DFT results

When CoPd5P (P4/mmm) is calculated with r²SCAN, the Im ε_inter at ħω = 3 eV is 14 and the Im ε_inter at ħω = 5 eV is 4.9.

When intermetallic Sc3Al4 (Immm, No. 71) is calculated with r²SCAN, the Im ε_inter at ħω = 0.5 eV is 40, the Im ε_inter at ħω = 0.75 eV is 46, the Im ε_inter at ħω = 1 eV is 28, the Im ε_inter at ħω = 1.25 eV is 23, the Im ε_inter at ħω = 1.5 eV is 20 and the Im ε_inter at ħω = 2 eV is 19.

When intermetallic CaYAl6 (Pmm2, No. 25) is calculated with r²SCAN, the Im ε_inter at ħω = 3 eV is 17 and the Im ε_inter at ħω = 5 eV is 5.4.

We ran r²SCAN on intermetallic Y2Pd2Al3 (C2/m, No. 12) and found that its Im ε_inter at ħω = 3 eV is 8.2 and its Im ε_inter at ħω = 5 eV is 7.5.

We ran r2SCAN+rVV10 on Y8Si3PTe4 (R-3m, No. 166) and found that its Im ε_inter at ħω = 3 eV is 8.5 and its Im ε_inter at ħω = 5 eV is 10.

We ran r²SCAN on intermetallic Pt2AgIn4 (R-3m, No. 166) and found that its Im ε_inter at ħω = 3 eV is 12 and its Im ε_inter at ħω = 5 eV is 4.4.

When intermetallic Sc2Zn2Ga3 (Cmcm, No. 63) is calculated with r²SCAN, the Im ε_inter at ħω = 3 eV is 17 and the Im ε_inter at ħω = 5 eV is 10.

We ran r²SCAN on Ba2NiPtN (barium nickel platinum nitride) (P4/mmm, No. 123) and found that its Im ε_inter at ħω = 0.5 eV is 15, its Im ε_inter at ħω = 0.75 eV is 8.7, its Im ε_inter at ħω = 1 eV is 15, its Im ε_inter at ħω = 1.25 eV is 13, its Im ε_inter at ħω = 1.5 eV is 10 and its Im ε_inter at ħω = 2 eV is 8.7.

We ran r²SCAN on intermetallic TiRh4Zn2In (P4/mmm, No. 123) and found that its Im ε_inter at ħω = 0.5 eV is 32, its Im ε_inter at ħω = 0.75 eV is 30, its Im ε_inter at ħω = 1 eV is 29, its Im ε_inter at ħω = 1.25 eV is 25, its Im ε_inter at ħω = 1.5 eV is 21 and its Im ε_inter at ħω = 2 eV is 25.

We ran r²SCAN on intermetallic Fe5Co3 (I4/mmm, No. 139) and found that its Im ε_inter at ħω = 0.5 eV is 26, its Im ε_inter at ħω = 0.75 eV is 33, its Im ε_inter at ħω = 1 eV is 39, its Im ε_inter at ħω = 1.25 eV is 23, its Im ε_inter at ħω = 1.5 eV is 22 and its Im ε_inter at ħω = 2 eV is 20.

When VCoB3 (vanadium cobalt boride) (Cmcm, No. 63) is calculated with r²SCAN, the Im ε_inter at ħω = 0.5 eV is 45, the Im ε_inter at ħω = 0.75 eV is 46, the Im ε_inter at ħω = 1 eV is 33, the Im ε_inter at ħω = 1.25 eV is 29, the Im ε_inter at ħω = 1.5 eV is 33 and the Im ε_inter at ħω = 2 eV is 24.

We ran r²SCAN on intermetallic MgCu2Zn2 (R-3m, No. 166) and found that its Im ε_inter at ħω = 0.5 eV is 21, its Im ε_inter at ħω = 0.75 eV is 15, its Im ε_inter at ħω = 1 eV is 9.6, its Im ε_inter at ħω = 1.25 eV is 7.1, its Im ε_inter at ħω = 1.5 eV is 6.8 and its Im ε_inter at ħω = 2 eV is 16.

We ran r²SCAN on intermetallic La2Cu3Ga5 (P-4m2, No. 115) and found that its Im ε_inter at ħω = 0.5 eV is 68, its Im ε_inter at ħω = 0.75 eV is 30, its Im ε_inter at ħω = 1 eV is 20, its Im ε_inter at ħω = 1.25 eV is 18, its Im ε_inter at ħω = 1.5 eV is 17 and its Im ε_inter at ħω = 2 eV is 19.

We ran r²SCAN on NbNiZn (P63/mmc) and found that its Im ε_inter at ħω = 3 eV is 18 and its Im ε_inter at ħω = 5 eV is 8.4.

When Y3Mg3RhPdCu (P-6, No. 174) is calculated with r²SCAN, the Im ε_inter at ħω = 0.5 eV is 92, the Im ε_inter at ħω = 0.75 eV is 60, the Im ε_inter at ħω = 1 eV is 41, the Im ε_inter at ħω = 1.25 eV is 25, the Im ε_inter at ħω = 1.5 eV is 21 and the Im ε_inter at ħω = 2 eV is 16.

When ScMgZr2N (scandium magnesium zirconium nitride) (P4/mmm, No. 123) is calculated with r²SCAN, the Im ε_inter at ħω = 0.5 eV is 6.9, the Im ε_inter at ħω = 0.75 eV is 13, the Im ε_inter at ħω = 1 eV is 28, the Im ε_inter at ħω = 1.25 eV is 26, the Im ε_inter at ħω = 1.5 eV is 22 and the Im ε_inter at ħω = 2 eV is 16.

When intermetallic LaAu2Ga3 (C2/m, No. 12) is calculated with r²SCAN, the Im ε_inter at ħω = 0.5 eV is 102, the Im ε_inter at ħω = 0.75 eV is 55, the Im ε_inter at ħω = 1 eV is 33, the Im ε_inter at ħω = 1.25 eV is 25, the Im ε_inter at ħω = 1.5 eV is 24 and the Im ε_inter at ħω = 2 eV is 19.

We ran r2SCAN+rVV10 on ordered TiSe0.5S1.5 (Pm, No. 6) and found that its Im ε_inter at ħω = 0.5 eV is 5.7, its Im ε_inter at ħω = 0.75 eV is 9.9, its Im ε_inter at ħω = 1 eV is 9.8, its Im ε_inter at ħω = 1.25 eV is 12, its Im ε_inter at ħω = 1.5 eV is 17 and its Im ε_inter at ħω = 2 eV is 17.

We ran r²SCAN on MgCu5Zn7 (Imm2) and found that its Im ε_inter at ħω = 3 eV is 8.4 and its Im ε_inter at ħω = 5 eV is 4.3.

We ran r²SCAN on Hf2BC (Cmcm, No. 63) and found that its Im ε_inter at ħω = 3 eV is 13 and its Im ε_inter at ħω = 5 eV is 8.3.

We ran r²SCAN on Ca2PdSi3 (calcium palladium silicide) (P6/mmm, No. 191) and found that its Im ε_inter at ħω = 0.5 eV is 28, its Im ε_inter at ħω = 0.75 eV is 12, its Im ε_inter at ħω = 1 eV is 14, its Im ε_inter at ħω = 1.25 eV is 11, its Im ε_inter at ħω = 1.5 eV is 11 and its Im ε_inter at ħω = 2 eV is 10.

We ran r²SCAN on intermetallic TaMo7 (Cmmm, No. 65) and found that its Im ε_inter at ħω = 0.5 eV is 29, its Im ε_inter at ħω = 0.75 eV is 24, its Im ε_inter at ħω = 1 eV is 26, its Im ε_inter at ħω = 1.25 eV is 31, its Im ε_inter at ħω = 1.5 eV is 33 and its Im ε_inter at ħω = 2 eV is 29.

When Ba2Pd6SnB (barium palladium tin boride) (R-3m, No. 166) is calculated with r²SCAN, the Im ε_inter at ħω = 0.5 eV is 75, the Im ε_inter at ħω = 0.75 eV is 45, the Im ε_inter at ħω = 1 eV is 21, the Im ε_inter at ħω = 1.25 eV is 13, the Im ε_inter at ħω = 1.5 eV is 12 and the Im ε_inter at ħω = 2 eV is 19.

When intermetallic Ca3Mg2Pd4 (C2/m, No. 12) is calculated with r²SCAN, the Im ε_inter at ħω = 0.5 eV is 69, the Im ε_inter at ħω = 0.75 eV is 35, the Im ε_inter at ħω = 1 eV is 19, the Im ε_inter at ħω = 1.25 eV is 12, the Im ε_inter at ħω = 1.5 eV is 9.2 and the Im ε_inter at ħω = 2 eV is 8.3.

We ran r²SCAN on intermetallic Cu6Ag (I4/mmm, No. 139) and found that its Im ε_inter at ħω = 3 eV is 6.2 and its Im ε_inter at ħω = 5 eV is 6.5.

When PdPtSb (palladium platinum antimonide) (P4/nmm, No. 129) is calculated with r²SCAN, the Im ε_inter at ħω = 0.5 eV is 36, the Im ε_inter at ħω = 0.75 eV is 29, the Im ε_inter at ħω = 1 eV is 33, the Im ε_inter at ħω = 1.25 eV is 31, the Im ε_inter at ħω = 1.5 eV is 22 and the Im ε_inter at ħω = 2 eV is 17.

We ran r²SCAN on intermetallic Mn2TaAl (Fm-3m, No. 225) and found that its Im ε_inter at ħω = 0.5 eV is 23, its Im ε_inter at ħω = 0.75 eV is 48, its Im ε_inter at ħω = 1 eV is 48, its Im ε_inter at ħω = 1.25 eV is 28, its Im ε_inter at ħω = 1.5 eV is 20 and its Im ε_inter at ħω = 2 eV is 16.

When YScHf2N4 (Imma) is calculated with r²SCAN, the Im ε_inter at ħω = 3 eV is 0.88 and the Im ε_inter at ħω = 5 eV is 4.3.

When CrCoRuSi (chromium cobalt ruthenium silicide) (F-43m, No. 216) is calculated with r²SCAN, the Im ε_inter at ħω = 0.5 eV is 30, the Im ε_inter at ħω = 0.75 eV is 15, the Im ε_inter at ħω = 1 eV is 24, the Im ε_inter at ħω = 1.25 eV is 20, the Im ε_inter at ħω = 1.5 eV is 16 and the Im ε_inter at ħω = 2 eV is 17.

We ran r²SCAN on intermetallic Zn5Al2 (P4/mbm, No. 127) and found that its Im ε_inter at ħω = 0.5 eV is 154, its Im ε_inter at ħω = 0.75 eV is 89, its Im ε_inter at ħω = 1 eV is 66, its Im ε_inter at ħω = 1.25 eV is 52, its Im ε_inter at ħω = 1.5 eV is 52 and its Im ε_inter at ħω = 2 eV is 24.

We ran r²SCAN on La2Rh3AlSi4 (lanthanum rhodium aluminum silicide) (P-4m2, No. 115) and found that its Im ε_inter at ħω = 3 eV is 11 and its Im ε_inter at ħω = 5 eV is 9.0.

When bcc Be is calculated with r²SCAN, the Im ε_inter at ħω = 0.5 eV is 8.7, the Im ε_inter at ħω = 0.75 eV is 9.2, the Im ε_inter at ħω = 1 eV is 8.9, the Im ε_inter at ħω = 1.25 eV is 8.8, the Im ε_inter at ħω = 1.5 eV is 8.9 and the Im ε_inter at ħω = 2 eV is 9.7.